reaction Ru(MeCp)2(g) + 24 H2O(g) → Ru(s) + 12 CO2(g) + 31 H2(g); CCSD(T) with measured sublimation enthalpies; reaction enthalpy at 298 K 10.40 eV
reaction 2 Ni(CH2CHCH2)Cp(g) + SiCl4(g) + 4 H2(g) → Ni2Si(s) + 2 CpH(g) + 2 CH3CHCH2(g) + 4 HCl(g); ωB97M(2) with measured sublimation enthalpies and rev-vdW-DF2's formation energy of the solid (remark: the same calculation in ωB97M-V missed its lab check); reaction enthalpy at 298 K 2.18 eV
reaction 3 MoOCl4(g) + SiCl4(g) + 11 H2(g) → Mo3Si(s) + 16 HCl(g) + 3 H2O(g); ωB97M-V with measured sublimation enthalpies and rev-vdW-DF2's formation energy of the solid (remark: this method missed its lab check); reaction enthalpy at 298 K -2.03 eV
reaction Ti(N(CH3)2)3Cp(g) + Si2Cl6(g) + 4 H2(g) → TiSi2(s) + 3 CH3NCH2(g) + 5/2 C2H4(g) + 6 HCl(g); CCSD(T) with measured sublimation enthalpies and rev-vdW-DF2's formation energy of the solid; reaction enthalpy at 298 K 7.84 eV
reaction 1/2 [RhCl(CO)2]2(g) + 1/2 SiH4(g) → Rh(s) + 1/2 SiCl2(g) + 2 CO(g) + H2(g); CCSD(T) with measured sublimation enthalpies; reaction enthalpy at 298 K 0.86 eV
reaction Ti(CH3)Cl3(g) + Al(CH3)3(g) → TiAl(s) + 1/2 C2H6(g) + 3 CH3Cl(g); ωB97M-V with measured sublimation enthalpies and rev-vdW-DF2's formation energy of the solid (remark: this method missed its lab check); reaction enthalpy at 298 K 2.62 eV
the reaction Al(CH3CH(CH2)CH3)3(g) + Rh(acac)(CO)2(g) → RhAl(s) + CH3CCC(CH3)O(g) + 3 CH3C(CH2)CH3(g) + 2 CO(g) + H2(g) + H2O(g), acac: acetylacetonate; CCSD(T) with measured sublimation enthalpies and rev-vdW-DF2's formation energy of the solid; reaction enthalpy at 298 K 1.93 eV
reaction 3 Rh(CH2CHCH2)(CO)2(g) + 4 SiH3CH3(g) → Rh3Si4(s) + 13/3 CH3CHCH2(g) + 6 CO(g) + 13/2 H2(g); CCSD(T) with measured sublimation enthalpies and rev-vdW-DF2's formation energy of the solid; reaction enthalpy at 298 K -3.55 eV
reaction 2 RuCl4(g) + 14 SiH3Cl(g) → Ru2Si3(s) + 11 SiCl2(g) + 21 H2(g); ωB97M-V with measured sublimation enthalpies and rev-vdW-DF2's formation energy of the solid (remark: this method missed its lab check); reaction enthalpy at 298 K -0.39 eV
reaction ScCp3(g) + 3/2 [Al(N(CH3)2)3]2(g) → Al3Sc(s) + 9 CH3NCH2(g) + 15/2 C2H2(g) + 9/2 H2(g); ωB97M(2) with measured sublimation enthalpies and rev-vdW-DF2's formation energy of the solid (remark: the same calculation in ωB97M-V missed its lab check); reaction enthalpy at 298 K 31.37 eV
the reaction Ti(C6H6)2(g) + 3/2 [AlI3]2(g) + 9/2 H2(g) → Al3Ti(s) + 2 C6H6(g) + 9 HI(g); ωB97M(2) with measured sublimation enthalpies and rev-vdW-DF2's formation energy of the solid (remark: the same calculation in ωB97M-V missed its lab check); reaction enthalpy at 298 K 8.61 eV
reaction Ta(CH3O)5(g) + 2 SiH3CH3(g) → TaSi2(s) + 5 CO(g) + 19/2 H2(g) + 2 CH4(g); ωB97M(2) with measured sublimation enthalpies and rev-vdW-DF2's formation energy of the solid (remark: the same calculation in ωB97M-V missed its lab check); reaction enthalpy at 298 K 6.81 eV
reaction 3 Ir(CH2CHCH2)3(g) + 5 SiH3N(CH3)2(g) → Ir3Si5(s) + 32/3 CH3CHCH2(g) + 5 HCN(g) + 21/2 H2(g); CCSD(T) with measured sublimation enthalpies and rev-vdW-DF2's formation energy of the solid; reaction enthalpy at 298 K -1.77 eV
reaction Mo(PhEt)2(g) + 11 CH3OH(g) → Mo(s) + 11 CO(g) + 16 CH4(g), PhEt: ethylbenzene; ωB97M(2) with measured sublimation enthalpies (remark: the same calculation in ωB97M-V missed its lab check); reaction enthalpy at 298 K -3.93 eV
reaction Mo((CH3)3CN)2(N(CH3)2)2(g) + 2 SiH2I2(g) → MoSi2(s) + (CH3)3CNH2(g) + CH3C(CH2)CH3(g) + 2 CH3NCH2(g) + 1/2 H2(g) + 1/2 N2(g) + 4 HI(g); ωB97M-V with measured sublimation enthalpies and rev-vdW-DF2's formation energy of the solid (remark: this method missed its lab check); reaction enthalpy at 298 K 1.26 eV
Ni(PF3)4(g)/Si2H6(g) process that deposits one formula unit of solid NiSi2 and evolves 4 PF3(g) and 3 H2(g); CCSD(T) with measured sublimation enthalpies and rev-vdW-DF2's formation energy of the solid; reaction enthalpy at 298 K 0.09 eV